crystal, functional, remark, result
the gas-phase protolysis CoCp(CO)2 + CH3OH → Co(CH3O)(CO)2 + CpH, PW6B95-D3(BJ)//ωB97X-D3(BJ), the same calculation in ωB97M-V missed its lab check on activation energies; the saddle lies below the separated products, "activation enthalpy at 298 K (from separated reactants, triplet path) 118.4 kJ/mol"
the gas-phase reaction BH2I → BH + HI, r2SCAN-D4//PBE0-D3(BJ), not checked against measurements; the saddle lies below the separated products, activation enthalpy at 298 K (one step) 415.2 kJ/mol
the gas-phase reaction Li(OiPr) → Li(OH) + propene, ωB97M(2)//PBE0-D3(BJ), not checked against measurements, activation enthalpy at 298 K (one step) 245.1 kJ/mol
the gas-phase ligand exchange Al(CH3)2Cl + SiH2Cl2 → AlH(CH3)Cl + SiHCl2CH3, PBE0-D3(BJ)//ωB97X-D3(BJ), not checked against measurements, "activation enthalpy at 298 K (from separated reactants, singlet path) 62.8 kJ/mol"
the gas-phase reaction MgMe2 + H2O → MgMe(OH) + CH4, CCSD(T)//PBE0-D3(BJ), not checked against measurements; the reactants first form a complex; the barrier from the reactants' complex may be much higher, "activation enthalpy at 298 K (one step, from separated reactants) -31.7 kJ/mol"
gas-phase reaction WCp2H2 + NH3 → WCp2H(NH2) + H2, ωB97M-V//PBE0-D3(BJ), not checked against measurements; the barrier from the reactants' complex may be much higher, "activation enthalpy at 298 K (one step, from separated reactants) 258.7 kJ/mol; Gibbs energy of activation at 298 K and 1 bar (one step, from separated reactants) 300 kJ/mol; Gibbs energy of activation at 500 K and 1 bar (one step, from separated reactants) 329 kJ/mol; Gibbs energy of activation at 700 K and 1 bar (one step, from separated reactants) 356 kJ/mol"
the gas-phase reaction TiCp2Cl2 + H2O → TiCpCl2(OH) + CpH, ωB97M(2)//PBE0-D3(BJ), not checked against measurements; the barrier from the reactants' complex may be much higher, "activation enthalpy at 298 K (one step, from separated reactants) 115.8 kJ/mol"
the gas-phase reaction SiMe3Cl + HF → SiMe2FCl + CH4, ωB97M(2)//PBE0-D3(BJ), not checked against measurements; the barrier from the reactants' complex may be much higher, "activation enthalpy at 298 K (one step, from separated reactants) 140.7 kJ/mol"
gas-phase reaction BiH2(iPr) → BiH + C3H8, CCSD(T)//PBE0-D3(BJ), not checked against measurements; the products need a change of spin, activation enthalpy at 298 K (one step) 142.2 kJ/mol
the gas-phase reaction CH2F2 → CHF + HF, PBE0-D3(BJ), the same calculation in ωB97M-V missed its lab check on main-group barriers; the saddle lies below the separated products, activation enthalpy at 298 K (one step) 328.0 kJ/mol; activation entropy at 298 K and 1 bar (one step) 25 J/(mol K)
the gas-phase reaction Ti(iBu)(NMe2)3 → TiH(NMe2)3 + Me2C=CH2, CCSD(T)//PBE0-D3(BJ), not checked against measurements, activation enthalpy at 298 K (one step) 135.9 kJ/mol
gas-phase formation of BCl2CH3 and Al(CH3)2Cl from BCl3 and Al(CH3)3 via ligand exchange, CCSD(T)//ωB97X-D3(BJ), not checked against measurements, "activation enthalpy at 298 K (from separated reactants, singlet path) 5.0 kJ/mol"